DFT results

## LiMnMoO4F (Cc)
r²SCAN results
net moment: 0.00 μB per atom

## Ge2O3(TeO3) (P31m)
AFQMC on cohesion (with the RPA's size correction) results
cohesive energy by AFQMC: 4.46 eV per atom
share of the cohesive energy that comes from correlation: 54 %